Calculated properties

gaseous Ge(NMe2)3, name: tris(dimethylamido)germanium by G0W0@ωB97X-D3(BJ)//ωB97X-D3(BJ) (remark: not checked against measurements) → binding energy of occupied level 7 (counted from the highest, with levels of like energy grouped) 12.9 eV, binding energy of occupied level 8 (counted from the highest, with levels of like energy grouped) 13.7 eV, binding energy of occupied level 9 (counted from the highest, with levels of like energy grouped) 14.8 eV, binding energy of occupied level 10 (counted from the highest, with levels of like energy grouped) 15.2 eV, binding energy of occupied level 11 (counted from the highest, with levels of like energy grouped) 15.8 eV, binding energy of occupied level 12 (counted from the highest, with levels of like energy grouped) 17.2 eV
gaseous WCl5(OEt), name: pentachloro(ethoxo)tungsten by G0W0@ωB97X-D3(BJ)//ωB97X-D3(BJ) (remark: not checked against measurements) → binding energy of occupied level 7 (counted from the highest, with levels of like energy grouped) 13.6 eV, binding energy of occupied level 8 (counted from the highest, with levels of like energy grouped) 14.0 eV, binding energy of occupied level 9 (counted from the highest, with levels of like energy grouped) 14.1 eV, binding energy of occupied level 10 (counted from the highest, with levels of like energy grouped) 14.5 eV, binding energy of occupied level 11 (counted from the highest, with levels of like energy grouped) 14.7 eV, binding energy of occupied level 12 (counted from the highest, with levels of like energy grouped) 14.8 eV
gaseous BH2(SMe), name: (methanethiolato)borane by G0W0@ωB97X-D3(BJ)//ωB97X-D3(BJ) (remark: not checked against measurements) → binding energy of occupied level 7 (counted from the highest, with levels of like energy grouped) 21.4 eV, binding energy of occupied level 8 (counted from the highest, with levels of like energy grouped) 24.7 eV
gaseous FeCp(OH), name: (cyclopentadienyl)(hydroxo)iron by G0W0@ωB97X-D3(BJ)//ωB97X-D3(BJ) (remark: not checked against measurements) → binding energy of occupied level 7 (counted from the highest, with levels of like energy grouped) 10.8 eV, binding energy of occupied level 8 (counted from the highest, with levels of like energy grouped) 11.1 eV, binding energy of occupied level 9 (counted from the highest, with levels of like energy grouped) 11.7 eV, binding energy of occupied level 10 (counted from the highest, with levels of like energy grouped) 11.8 eV, binding energy of occupied level 11 (counted from the highest, with levels of like energy grouped) 12.8 eV, binding energy of occupied level 12 (counted from the highest, with levels of like energy grouped) 13.3 eV
gaseous Ta(NH2)5, name: pentaamidotantalum by G0W0@ωB97X-D3(BJ)//ωB97X-D3(BJ) (remark: not checked against measurements) → binding energy of occupied level 7 (counted from the highest, with levels of like energy grouped) 12.9 eV, binding energy of occupied level 8 (counted from the highest, with levels of like energy grouped) 13.6 eV, binding energy of occupied level 9 (counted from the highest, with levels of like energy grouped) 14.2 eV, binding energy of occupied level 10 (counted from the highest, with levels of like energy grouped) 15.3 eV, binding energy of occupied level 11 (counted from the highest, with levels of like energy grouped) 16.0 eV, binding energy of occupied level 12 (counted from the highest, with levels of like energy grouped) 16.3 eV
gaseous Cu(PF3), name: (trifluorophosphine)copper by G0W0@ωB97X-D3(BJ)//ωB97X-D3(BJ) (remark: not checked against measurements) → binding energy of occupied level 7 (counted from the highest, with levels of like energy grouped) 17.1 eV, binding energy of occupied level 8 (counted from the highest, with levels of like energy grouped) 18.2 eV, binding energy of occupied level 9 (counted from the highest, with levels of like energy grouped) 19.4 eV, binding energy of occupied level 10 (counted from the highest, with levels of like energy grouped) 20.2 eV, binding energy of occupied level 11 (counted from the highest, with levels of like energy grouped) 23.3 eV, binding energy of occupied level 12 (counted from the highest, with levels of like energy grouped) 39.1 eV
gaseous AsH(NH2), name: amidohydridoarsenic by G0W0@ωB97X-D3(BJ)//ωB97X-D3(BJ) (remark: not checked against measurements) → binding energy of occupied level 7 (counted from the highest, with levels of like energy grouped) 17.2 eV, binding energy of occupied level 8 (counted from the highest, with levels of like energy grouped) 19.1 eV, binding energy of occupied level 9 (counted from the highest, with levels of like energy grouped) 19.9 eV, binding energy of occupied level 10 (counted from the highest, with levels of like energy grouped) 27.2 eV
gaseous Zr(OMe)3(OSiMe3), name: trimethoxo(trimethylsiloxo)zirconium by G0W0@ωB97X-D3(BJ)//ωB97X-D3(BJ) (remark: not checked against measurements) → binding energy of occupied level 7 (counted from the highest, with levels of like energy grouped) 12.8 eV, binding energy of occupied level 8 (counted from the highest, with levels of like energy grouped) 13.4 eV, binding energy of occupied level 9 (counted from the highest, with levels of like energy grouped) 13.7 eV, binding energy of occupied level 10 (counted from the highest, with levels of like energy grouped) 14.3 eV, binding energy of occupied level 11 (counted from the highest, with levels of like energy grouped) 15.2 eV, binding energy of occupied level 12 (counted from the highest, with levels of like energy grouped) 15.2 eV
gaseous Se(NMe2)(OH), name: (dimethylamido)(hydroxo)selenium by G0W0@ωB97X-D3(BJ)//ωB97X-D3(BJ) → binding energy of occupied level 7 (counted from the highest, with levels of like energy grouped) 14.3 eV, binding energy of occupied level 8 (counted from the highest, with levels of like energy grouped) 15.5 eV, binding energy of occupied level 9 (counted from the highest, with levels of like energy grouped) 15.7 eV, binding energy of occupied level 10 (counted from the highest, with levels of like energy grouped) 16.0 eV, binding energy of occupied level 11 (counted from the highest, with levels of like energy grouped) 16.9 eV, binding energy of occupied level 12 (counted from the highest, with levels of like energy grouped) 19.7 eV
gaseous RuMeCl, name: chloro(methyl)ruthenium by G0W0@ωB97X-D3(BJ)//ωB97X-D3(BJ) (remark: not checked against measurements; a ground state's spin is unsure) → binding energy of occupied level 7 (counted from the highest, with levels of like energy grouped) 11.4 eV, binding energy of occupied level 8 (counted from the highest, with levels of like energy grouped) 12.2 eV, binding energy of occupied level 9 (counted from the highest, with levels of like energy grouped) 12.7 eV, binding energy of occupied level 10 (counted from the highest, with levels of like energy grouped) 12.8 eV, binding energy of occupied level 11 (counted from the highest, with levels of like energy grouped) 13.9 eV, binding energy of occupied level 12 (counted from the highest, with levels of like energy grouped) 14.1 eV
gaseous GeCl2(OMe2), name: dichloro(dimethyl ether)germanium by G0W0@ωB97X-D3(BJ)//ωB97X-D3(BJ) → binding energy of occupied level 7 (counted from the highest, with levels of like energy grouped) 12.7 eV, binding energy of occupied level 8 (counted from the highest, with levels of like energy grouped) 13.8 eV, binding energy of occupied level 9 (counted from the highest, with levels of like energy grouped) 14.8 eV, binding energy of occupied level 10 (counted from the highest, with levels of like energy grouped) 15.4 eV, binding energy of occupied level 11 (counted from the highest, with levels of like energy grouped) 16.1 eV, binding energy of occupied level 12 (counted from the highest, with levels of like energy grouped) 17.5 eV
gaseous NbO(OH)(OiPr)2, name: hydroxodiisopropoxooxoniobium by G0W0@ωB97X-D3(BJ)//ωB97X-D3(BJ) (remark: not checked against measurements) → binding energy of occupied level 7 (counted from the highest, with levels of like energy grouped) 13.0 eV, binding energy of occupied level 8 (counted from the highest, with levels of like energy grouped) 13.1 eV, binding energy of occupied level 9 (counted from the highest, with levels of like energy grouped) 13.2 eV, binding energy of occupied level 10 (counted from the highest, with levels of like energy grouped) 13.9 eV, binding energy of occupied level 11 (counted from the highest, with levels of like energy grouped) 14.0 eV, binding energy of occupied level 12 (counted from the highest, with levels of like energy grouped) 15.0 eV
gaseous Rh(CO)(PMe3), name: carbonyl(trimethylphosphine)rhodium by G0W0@ωB97X-D3(BJ)//ωB97X-D3(BJ) (remark: not checked against measurements) → binding energy of occupied level 7 (counted from the highest, with levels of like energy grouped) 8.9 eV, binding energy of occupied level 8 (counted from the highest, with levels of like energy grouped) 10.1 eV, binding energy of occupied level 9 (counted from the highest, with levels of like energy grouped) 12.3 eV, binding energy of occupied level 10 (counted from the highest, with levels of like energy grouped) 14.2 eV, binding energy of occupied level 11 (counted from the highest, with levels of like energy grouped) 14.6 eV, binding energy of occupied level 12 (counted from the highest, with levels of like energy grouped) 14.7 eV
gaseous Zr(NMe2)3(O2CH), name: tris(dimethylamido)(formato)zirconium by G0W0@ωB97X-D3(BJ)//ωB97X-D3(BJ) (remark: not checked against measurements) → binding energy of occupied level 7 (counted from the highest, with levels of like energy grouped) 12.8 eV, binding energy of occupied level 8 (counted from the highest, with levels of like energy grouped) 13.1 eV, binding energy of occupied level 9 (counted from the highest, with levels of like energy grouped) 13.6 eV, binding energy of occupied level 10 (counted from the highest, with levels of like energy grouped) 13.9 eV, binding energy of occupied level 11 (counted from the highest, with levels of like energy grouped) 14.7 eV, binding energy of occupied level 12 (counted from the highest, with levels of like energy grouped) 15.1 eV
gaseous IrBr(CO), name: bromo(carbonyl)iridium by G0W0@ωB97X-D3(BJ)//ωB97X-D3(BJ) (remark: not checked against measurements) → binding energy of occupied level 7 (counted from the highest, with levels of like energy grouped) 11.5 eV, binding energy of occupied level 8 (counted from the highest, with levels of like energy grouped) 11.6 eV, binding energy of occupied level 9 (counted from the highest, with levels of like energy grouped) 12.0 eV, binding energy of occupied level 10 (counted from the highest, with levels of like energy grouped) 12.0 eV, binding energy of occupied level 11 (counted from the highest, with levels of like energy grouped) 16.6 eV, binding energy of occupied level 12 (counted from the highest, with levels of like energy grouped) 17.2 eV
gaseous Co(CO)2(NO)(py), name: dicarbonyl(nitrosyl)(pyridine)cobalt by G0W0@ωB97X-D3(BJ)//ωB97X-D3(BJ) (remark: not checked against measurements; spin-contaminated) → binding energy of occupied level 7 (counted from the highest, with levels of like energy grouped) 11.3 eV, binding energy of occupied level 8 (counted from the highest, with levels of like energy grouped) 11.3 eV, binding energy of occupied level 9 (counted from the highest, with levels of like energy grouped) 11.7 eV, binding energy of occupied level 10 (counted from the highest, with levels of like energy grouped) 12.0 eV, binding energy of occupied level 11 (counted from the highest, with levels of like energy grouped) 13.8 eV, binding energy of occupied level 12 (counted from the highest, with levels of like energy grouped) 13.8 eV